We ran r²SCAN with spin-orbit coupling on monoclinic Cs4PbSe3 [Cm] and found that its VBM spin splitting (r2SCAN) is 1 meV, its r2SCAN-calculated Rashba SOC parameter α of the VB edge is 0.03 eV Å, its r²SCAN spin-splitting energy ΔE at the CBM is 45 meV, its Rashba parameter at the conduction band minimum (r2SCAN) is 0.29 eV Å and its fraction of the CBM spin texture along a single axis (r2SCAN) is 72 %.

We ran DFT-LDA on orthorhombic RbBiTi2O6 [Amm2] and found that its enthalpy of formation is -2.75 eV atom⁻¹.

We ran HSE on CuGaBr2Cl2 [C2] and found that its theoretical VBM–CBM gap is 3.60 eV.

When trigonal BaMg2RhH8 [P-3m1] is calculated with r²SCAN+rVV10, the enthalpy of formation is -0.45 eV atom⁻¹.

When tetragonal Ba2RhH4 [I4/mmm] is calculated with GGA-PBEsol, the electron-phonon-coupling-weighted log-average phonon energy is 17.2 meV and the λ × mean-squared phonon energy is 1079 meV².

When tetragonal Tl2BiClF4 [P4/mmm] is calculated with the Bethe-Salpeter equation (on r²SCAN's bands), the Bethe-Salpeter binding energy Eb of the first singlet exciton is 0.305 eV, the first bright exciton energy above S1 is 0.000 meV, the total oscillator strength density of the lowest-lying bright exciton is 0.15 per nm³ and the oscillator strength f of the lowest-energy bright exciton, maximized over light polarization is 0.5 per nm³.

We ran r²SCAN on rhombohedral Rb2Sr(CO3)2 [R-3m] and found that its enthalpy of formation is -2.14 eV atom⁻¹.

We ran r²SCAN on hexagonal tantalum monocarbide (TaC) [P6_3/mmc] and found that its width of the energy window where the principal components of Re ε differ in sign is 0.00 eV, its CIELAB chroma is 8, its L* colour parameter is 80, its CIELAB red–green component is -3, its CIELAB yellow-blue coordinate b* is 7 and its minimum plasma frequency over polarization directions is 3.29 eV.

When LaTiNbO6 [Cm] is calculated with r²SCAN, the maximum phonon frequency ω_max at the Gamma point (no NAC) is 794 cm^-1, the frequency of the most intense Raman mode in the 120–400 cm⁻¹ range is 122 cm^-1, the scattering efficiency S of the strongest band at Raman shifts from 120 to 400 cm⁻¹ is 482.3 10⁻⁹ per cm and steradian, the Raman efficiency summed over all non-longitudinal modes between 120 and 400 cm⁻¹ is 1317.6 10⁻⁹ per cm and steradian and the integrated intensity of the strongest Raman peak between 120 and 400 cm⁻¹ relative to the whole spectrum is 19 %.

We ran r²SCAN on tetragonal SrCaPb2S4 [P4/nmm] and found that its enthalpy of formation is -1.55 eV atom⁻¹.

We ran GGA-PBEsol on tetragonal Ag2HgZn [P4/mmm] and found that its electron-phonon-coupling-weighted log-average phonon energy is 7.0 meV, its clean-limit London penetration depth is 29 nm, its clean-limit coherence length is 10075 nm and its λ × mean-squared phonon energy is 40 meV².

We ran r²SCAN on trigonal Ti4In2CN [P-3m1] and found that its net magnetization is 0.00 μB/atom.

We ran PBEsol, harmonic on rhombohedral LiHo(CO3)2 [R-3] (element: Li) and found that its lowest zone-centre optic phonon wavenumber calculated with PBEsol (negative when imaginary) is 75 cm^-1, its highest Γ-point phonon frequency without LO-TO splitting (PBEsol) is 1432 cm^-1, its minimum phonon wavenumber over wave vectors that double the unit cell (DFT-PBEsol, negative when imaginary) is -5 cm^-1 and its highest phonon frequency calculated with PBEsol is 1551 cm^-1.

We ran r²SCAN on monoclinic Sr3Ga2N4 [C2/c] and found that its theoretical VBM–CBM gap is 2.15 eV.

When WO2Cl2 [Fmm2] is calculated with r²SCAN+rVV10, the electron effective mass averaged in the layer plane is 1.23 m₀.

We ran phonons alone in r²SCAN, at 300 K on hexagonal Mo3SiP2 [P-62m] and found that its electron MFP at 300 K from r²SCAN is 7.1 nm.